Q: What does r2SCAN+rVV10 give for the band of the bend of OH bonded to Si (the lower in wavenumber of 2 such; 3 modes per cell) at the reacting site after the step O-H* + SiPh(OMe)3 → O-SiPh(OMe)2* + MeOH on α-cristobalite SiO2(101) with a single-silanol density of 4.9 nm⁻² (1.6 nm² cell) (remark: not checked against measurements; the product may have lower forms)?
A: The out-of-plane IR intensity per cell is 110 km/mol.

Task: estimate the PBEsol result for the band of the rock of GeH3 bonded to Ge (mixed with the rock of GeH3 bonded to Si; 2 modes per cell) at the reacting site after the step Ge2H6(g) → GeH3* + GeH3* (at neighbouring atoms of two dimers in one row (bare Si and bare Ge)) on (2×1) Si(001) with H termination everywhere else (2.4 nm² cell) (remark: not checked against measurements; the product may have lower forms; rough, from few k-points).
Answer: IR intensity per cell summed over both in-plane directions 3.6 km/mol

Q: What does r2SCAN+rVV10 give for the band of the Si-C stretch of CH3 bonded to Si (mixed with the rock of CH3 bonded to Si; bend of NH bonded to two Si; one mode per cell) at the reacting site after the step N-H* + SiMe3Cl → N-SiMe3* + HCl on β-Si3N4(0001) with surface densities of 6.0 nm⁻² for NH2 and 6.0 nm⁻² for NH (1.5 nm² cell) (remark: not checked against measurements; the product may have lower forms; less sure, as it couples to atoms that were held)?
A: The out-of-plane IR intensity per cell is 4.1 km/mol.